First-principles data

* Cd$_{30}$SnSe$_{24}$S$_{8}$ (P-43m): r2SCAN+rVV10 ρ 5.36 g/cm³, energy relative to competing phases 39 meV per atom, atomization energy per atom 2.80 eV per atom
* CaMg$_{4}$O$_{5}$ (R-3m): r2SCAN meta-GGA ρ 3.56 g/cm³, energy relative to competing phases 64 meV per atom, atomization energy per atom 5.27 eV per atom